Calculated properties

| compound | symmetry | case | method | remark | result |
|---|---|---|---|---|---|
| Ba-Cu-Zn-Ga compound Ba$_2$CuZnGa$_2$ | P$\bar{6}$m2 | - | DFT (PBEsol) | - | density of states N(E) averaged over approximately E$_F$ ± 0.2 eV 1.015 states/eV per atom; isotropically averaged Drude plasma energy 4.006 eV; free-carrier plasma energy in the ab plane 4.473 eV; mean ρ$_0$ × λ over crystal directions 13.71 10⁻¹⁶ Ω m²; product of resistivity and electron mean free path in the ab plane 12.23 10⁻¹⁶ Ω m² |
| Nb2Ti2CN3 | P2/m | - | DFT (PBEsol) | - | density of states N(E) averaged over approximately E$_F$ ± 0.2 eV 0.450 states/eV per atom; Hill-averaged shear modulus G$_H$ 158.3 GPa; polycrystalline Young's modulus (Hill) 405.6 GPa; Poisson's ratio (Voigt–Reuss–Hill average) 0.281; polycrystalline longitudinal sound velocity 8.657 km/s; transverse elastic wave velocity in the polycrystal 4.779 km/s |
| FeSi$_2$ (iron silicide) | P4/mmm | uniaxial [001] strain of +2%, laterally clamped | DFT-LDA | - | density of states N(E) averaged over approximately E$_F$ ± 0.2 eV 0.398 states/eV per atom; average electron speed at the Fermi level 2.542 10⁵ m/s; strain energy E$_s$ 7.126 meV per atom; uniaxial tensile stress (negative in compression) 9.332 GPa |
| Zr$_4$AuGaN$_2$ (zirconium gold gallium nitride) | P$\bar{6}$m2 | - | WC | - | density of states N(E) averaged over approximately E$_F$ ± 0.2 eV 0.506 states/eV per atom |
| ordered Ge$_{0.75}$Sn$_{0.25}$ | P3m1 | - | optB88-vdW | - | density of states N(E) averaged over approximately E$_F$ ± 0.2 eV 0.109 states/eV per atom |
| Be-Ti compound Be$_5$Ti | P6/mmm | at the lattice parameters of Be$_5$Zr | DFT (PBEsol) | - | density of states N(E) averaged over approximately E$_F$ ± 0.2 eV 0.348 states/eV per atom |
| ZrW$_2$Si$_6$ (zirconium tungsten silicide) | C222 | - | MS1 | doubtful: the average over energy may be far from the value at the Fermi level itself, and can even change the other way | density of states N(E) averaged over approximately E$_F$ ± 0.2 eV 0.234 states/eV per atom |
| Mn-Pd compound MnPd$_5$ | P$\bar{6}$2m | under +2.25% shear between [1$\bar{1}$00] and [11$\bar{2}$0] | vdW-DF2 | not the ground state | density of states N(E) averaged over approximately E$_F$ ± 0.2 eV 1.129 states/eV per atom; spin polarisation near the Fermi level 10.18 %; largest single-site spin moment (m$_{max}$) 4.068 μB |
| Sc$_2$GeC | R3m | - | r2SCAN meta-GGA | - | density of states N(E) averaged over approximately E$_F$ ± 0.2 eV 0.221 states/eV per atom; average electron speed at the Fermi level 7.273 10⁵ m/s |
| Hf-Ti-Rh compound Hf$_2$TiRh | P4/mmm | at the lattice parameters of Hf$_2$ZrRh | DFT (PBEsol) | - | density of states N(E) averaged over approximately E$_F$ ± 0.2 eV 1.270 states/eV per atom |
| W-Pt-Ag compound WPtAg | P4/nmm | biaxial ε$_∥$ = -1.2%, (001) plane | DFT (PBEsol) | - | density of states N(E) averaged over approximately E$_F$ ± 0.2 eV 0.441 states/eV per atom; strain energy E$_s$ 5.997 meV per atom; mean in-plane stress (negative in compression) -5.039 GPa |
| Zr$_6$GaGe (zirconium gallium germanide) | P$\bar{6}$m2 | - | HSE06 hybrid DFT | doubtful | density of states N(E) averaged over approximately E$_F$ ± 0.2 eV 0.453 states/eV per atom |
| ZrNb$_2$C$_2$ (zirconium niobium carbide) | R$\bar{3}$m | - | vdW-DF-cx | - | density of states N(E) averaged over approximately E$_F$ ± 0.2 eV 0.288 states/eV per atom |
| WTaGeSi$_3$ | Amm2 | - | r2SCAN meta-GGA | - | density of states N(E) averaged over approximately E$_F$ ± 0.2 eV 0.229 states/eV per atom; isotropically averaged Drude plasma energy 4.418 eV; mean ρ$_0$ × λ over crystal directions 17.68 10⁻¹⁶ Ω m² |
| Y2C | P63/mmc | - | DFT (PBEsol) | - | density of states N(E) averaged over approximately E$_F$ ± 0.2 eV 1.020 states/eV per atom; relative energy vs. the R$\bar{3}$m polymorph 36.88 meV per atom |
| Ti-Mo-Al compound TiMo$_2$Al$_2$ | P4/mbm | - | DFT (PBEsol) | - | density of states N(E) averaged over approximately E$_F$ ± 0.2 eV 0.386 states/eV per atom; Hill-averaged shear modulus G$_H$ 109.6 GPa; polycrystalline Young's modulus (Hill) 272.5 GPa; C$_{11}$ 294.7 GPa; C$_{12}$ 118.8 GPa; C$_{13}$ 113.8 GPa |